Simulation summary

| Formula | Space group | Functional | Calculated band gap [eV] |
|---|---|---|---|
| rubidium sodium indium fluoride (Rb2NaInF6) | I4/m | DFT (LDA) | 5.30 |